Computed values

r2SCAN gives AlB2-type magnesium diboride (-0.8% uniaxial strain along [0001]) a resistivity–mean free path product in the basal plane of 8.665 10⁻¹⁶ Ω m², a ρ × λ parallel to the c axis of 10.51 10⁻¹⁶ Ω m², a strain energy per atom of 0.445 meV atom⁻¹ and an axial stress under uniaxial loading (tensile positive) of -2.301 GPa.
PBEsol predicts that CuTi (P4/nmm, no. 129) (on the lattice of TiAu) has a resistivity–mean free path product in the basal plane of 11.29 10⁻¹⁶ Ω m² and a ρ × λ parallel to the c axis of 19.18 10⁻¹⁶ Ω m².
r2SCAN gives WSiC₂ (P4̄m2, no. 115) a resistivity–mean free path product in the basal plane of 7.161 10⁻¹⁶ Ω m² and a ρ × λ parallel to the c axis of 8.667 10⁻¹⁶ Ω m².
PBEsol gives AlCuTi₂ (P4/mmm, no. 123) a resistivity–mean free path product in the basal plane of 6.075 10⁻¹⁶ Ω m² and a ρ × λ parallel to the c axis of 14.12 10⁻¹⁶ Ω m².
r2SCAN gives beta-elemental tin (I4₁/amd, no. 141) a resistivity–mean free path product in the basal plane of 8.215 10⁻¹⁶ Ω m² and a ρ × λ parallel to the c axis of 9.380 10⁻¹⁶ Ω m².
PBEsol gives MoRu (R3̄m, no. 166) (on the lattice of RuRh) a resistivity–mean free path product in the basal plane of 3.907 10⁻¹⁶ Ω m² and a ρ × λ parallel to the c axis of 5.624 10⁻¹⁶ Ω m².
r2SCAN predicts that B2 ZnAu (-0.5% uniaxial strain along [111]) has a resistivity–mean free path product in the basal plane of 8.166 10⁻¹⁶ Ω m² and a ρ × λ parallel to the c axis of 8.041 10⁻¹⁶ Ω m².
r2SCAN predicts that Al (Fm-3m) (+0.75% biaxial strain in the (001) plane) has a resistivity–mean free path product in the basal plane of 5.222 10⁻¹⁶ Ω m² and a ρ × λ parallel to the c axis of 5.476 10⁻¹⁶ Ω m².